First-principles data

1. amorphous InGaZnO4, In atom (neighbours O at 2.02, 2.08, 2.10, 2.10 and 2.36 Å; nearest metal Ga at 3.20 Å; 3.57 Å from the defect) at interstitial H (charge 0; as H on metal; nearest metals Zn at 1.7 Å, Zn at 1.7 Å, Ga at 3.1 Å, Ga at 3.2 Å and Zn at 3.4 Å): HSE06 on r2SCAN geometries (remark: a learned potential made the glass; the structure isn't a minimum in HSE06; this form is never the stable one in HSE06) s-orbital spin population in the atom's PAW sphere -0.001 electrons, atomic p spin population (PAW sphere) -0.001 electrons, on-site d spin population (PAW sphere) 0.000 electrons